Calculated properties

Compound & Space group & Case & Method & Result \\
\hline
double perovskite Sr$_2$AlSbO$_6$ & - & - & MS2 & calculated direct band gap 2.721 eV \\
BSe & R$\bar{3}$m & pressure: 3 GPa & r2SCAN+D4 & reciprocal of the direction-averaged inverse hole effective mass 0.458 m_0 \\